DFT results

r2SCAN+U predicts that UWO$_6$ (space group P4) has a static dielectric constant of 37.